Calculated properties

Y2PdAg3 (Pmm2, #25) | r²SCAN | spectral width of the hyperbolic regime 0.00 eV | absorptive part ε2 of the interband dielectric function averaged from 800 to 2500 nm 35